First-principles data

tetragonal MnCs2F5 (P4/mmm), (001) plane strained biaxially by +1% by B1WC (remark: not the ground state) => maximum local spin moment 3.728 μ_B
Ni2CoGaO6 (R3), +3% biaxial strain in the (0001) plane, other dimensions held by HSE06 => maximum local spin moment 1.658 μ_B
tetragonal MoLaO4 (I4_1/amd), cell parameters taken from GdMoO4 by HSE06 => maximum local spin moment 0.425 μ_B
CrCu2Pd (Fm-3m) by PBEsol (remark: not the ground state) => maximum local spin moment 3.310 μ_B
rhombohedral Ni2KIO6 (R3) by vdW-DF2 (remark: not the ground state) => maximum local spin moment 1.540 μ_B
trigonal WMnPbO6 (P312), ↑↑↓↓ spin order by PBEsol => maximum local spin moment 2.678 μ_B, energy difference ΔE with respect to the FM-initialised solution -4.812 meV per Mn atom
RbIrBiO6 (P312) by HSE06 => maximum local spin moment 1.459 μ_B
monoclinic PuRb2O2Cl4 (C2/m), (001) plane strained biaxially by +1.6% by PBEsol+U => maximum local spin moment 2.357 μ_B